Calculations on H–Si–NH–Si(O)(O)–SH dimers with Quantum ESPRESSO (PBE, equivalent core) yield a N 1s CLS of -0.19 eV.